Calculated properties

Calculations on the indium bismuth selenide InBiSe2 (space group Cm) with LDA (remark: doubtful: it includes the strain energy of another functional's geometry) yield a total energy with respect to the R3m configuration with 40% unlike-atom pairs of -46.67 meV atom⁻¹.